First-principles data

near-interface interstitial H atom in the Al$_{2}$O$_{3}$-on-Al$_{0.25}$Ga$_{0.75}$N(0001) stack, 5.0 Å into the Al0.25Ga0.75N from interface 2, the N face, (000-1), of Al0.25Ga0.75N against Al2O3, bonded to 1 Ga + 1 N at charge +1, bonded to 1 Al + 2 Ga at charge -1 / DFT-HSE06 (remark: one site in one model; this method missed its lab check) / transition level above valence band of Al0.25Ga0.75N (+1/-1): 2.90 eV / transition level below conduction band of Al0.25Ga0.75N (+1/-1): 0.82 eV / transition level above valence band of amorphous Al2O3 (+1/-1): 3.94 eV / transition level below conduction band of amorphous Al2O3 (+1/-1): 1.50 eV
N vacancy near the interface of a Si$_{3}$N$_{4}$ layer on the polar faces of Al$_{0.25}$Ga$_{0.75}$N, 2.3 Å deep in a-Si$_{3}$N$_{4}$ on N-face Al$_{0.25}$Ga$_{0.75}$N (000$\bar{1}$), interface 2, 3 Si neighbours / DFT-HSE06 (remark: one site in one model; a metastable level; the defect moves or rebonds away from this site; a nearby site is lower; a lower state of another sort isn't counted; not converged with the cell's size; this method missed its lab check) / transition level above valence band of Al0.25Ga0.75N (+2/+1): 2.21 eV / transition level below conduction band of Al0.25Ga0.75N (+2/+1): 1.51 eV / transition level above valence band of amorphous Si3N4 (+2/+1): 1.63 eV / transition level below conduction band of amorphous Si3N4 (+2/+1): 2.81 eV